Calculations on C on the N site paired with Be on the Al site in w-aluminium nitride (charge +1, spin 1/2, about Cs symmetry, nucleus: Al with 3 N at 1.85 to 1.91 Å and 1 C at 2.23 Å, 2.23 Å from the atom with the most spin, mean of 2 alike) with DD-PBE0 on HSE06 geometries (remark: this charge is never the stable one) yield a quadrupole coupling eQVzz/h of ²⁷Al of 12.5 MHz and a net spin on the atom (in its Voronoi cell) of 0.062 electrons.

Calculations on F on O's site next to F on O's site in α-Al2O3 (R-3c) (charge -1, spin 1/2, about C1 symmetry, nucleus: Al with 5 O at 1.84 to 2.06 Å, 2.61 Å from the atom with the most spin) with PBEsol on HSE06 geometries (remark: this charge is never the stable one) yield a quadrupole coupling eQVzz/h of ²⁷Al of -7.99 MHz and a net spin on the atom (in its Voronoi cell) of 0.191 electrons.